Computed values

## Ag2ZnSnS3Te (P1), Se substituting for Te, 1 in 4
r²SCAN+rVV10 results
computed largest gap near EF: 0.282 eV
computed E_gap (HOMO-LUMO): 0.282 eV

## Li3SbNi2O6 (C2/m), (010)-oriented surface, d_slab = 8.9 Å
LDA+U results
remark: doubtful: it includes the strain energy of another functional's geometry
surface energy per unit area: 1.64 J/m^2